Compound & Functional & Remark & Log10 of the forward rate constant in s⁻¹ (200 °C) & Log10 of the forward rate constant in s⁻¹ (300 °C) & Log10 of the forward rate constant in s⁻¹ (400 °C) & Log10 of the backward rate constant in s⁻¹ (300 °C, per site at unit coverages) \\
\hline
CH₂C(CH₂)CH₂O(ads) → CH₂C(CH₂)CHO(ads) + H(ads) on the Ru(0001) surface & harmonic transition-state theory on rev-vdW-DF2 & this method missed its lab check on barriers & 9.4 & 10.1 & 10.6 & 6.0 \\
Mo(CO)₄(ads) → Mo(CO)₃(ads) + CO(ads) on Mo(111) & harmonic transition-state theory on RPBE//rev-vdW-DF2 & - & 12.9 & 12.9 & 12.9 & 5.8 \\